First-principles data

monoclinic Sr₂CoZnO₂Se₂ [Cm] | DFT (PBEsol) | largest on-site spin moment: 1.929 μ_B
tetragonal Sn₄BiTe₅ [I4/m], selenium substituting for tellurium (next to 1 Bi and 5 Sn), substituted fraction x = 1/15 | r2SCAN meta-GGA | density of states N(E) averaged over approximately EF ± 0.4 eV: 0.383 states/eV per atom
Ru2PtNiAl4 [P4/mmm], (110) surface, 10.6 Å film | HSE06 hybrid DFT (remark: doubtful: it includes the strain energy of another functional's geometry) | E_surf: 2.10 J/m2
orthorhombic Mg₂InSbN₄ [Pmn2₁], sodium substituting for magnesium, substituted fraction x = 1/16 | r2SCAN meta-GGA | cell spin magnetic moment: 1 μ_B | largest on-site spin moment: 0.580 μ_B